Computed values

Calculations on Mo1 O33 Ta12 (C2, monoclinic) with r2SCAN shifted to the HSE06 gap yield a refractive index at 589 nm (along b) of 2.09, a refractive index at 589 nm (at 21° from a) of 2.13 and a refractive index at 589 nm (at 54° from c) of 2.17. Calculations on In6 Sn5 Sr3 (Pmmn, orthorhombic) with r2SCAN yield an electrons per atom (filled shells, Sn 5p) of 2.9 and a band centre from the Fermi level (filled shells, Sn 5p) of -2.87 eV. With r2SCAN, we obtain for Ni9 Si2 Zn1 (P4/mmm, tetragonal) a colour CIELAB (L*) of 85, a colour CIELAB (a*) of -1, a colour CIELAB (b*) of 3 and a colour CIELAB (C*) of 3. Calculations on YRh4CuSn2 (R-3m) with r2SCAN yield a resistivity times mean free path along worst axis of 38.8 ×10⁻¹⁶ Ω m².